DFT results

Task: estimate the DFT-PBEsol result for TaRuNi4 in F-43m (remark: without LO-TO splitting).
Answer: top zone-centre optical mode 438 cm^-1

Q: What does DFT-HSE06 give for rhombohedral GaBPAs in #160 (under biaxial strain of +2.4% in the (0001) plane, other dimensions fixed) (remark: without LO-TO splitting)?
A: The top zone-centre optical mode is 718 cm^-1.